Calculated properties

Task: estimate the constrained RPA (on r²SCAN's bands without spin) result for pyrochlore Lu2V2O7 (Fd-3m, No. 227) (bands: r2scan).
Answer: Hubbard parameter U of the frontier d bands in the constrained random-phase approximation 3.4 eV, Hund's exchange J_H of the frontier d bands from constrained RPA 0.45 eV, U/W for the frontier d manifold in the constrained random-phase approximation 2.51 and ratio (cost of electron transfer between two ions)/(orbital broadening by hopping) 2.45